Simulation summary

formula, space group, method, largest lasting moment of a d shell in the paramagnet [μB], largest instantaneous moment of a d shell [μB], mass enhancement of the quasiparticles
VZr4S6Se4, P3m1, PBEsol+DMFT, 1.245, 2.048, 2.175
AgRu, P4/mmm, PBEsol+DMFT, 0.447, 1.643, 1.455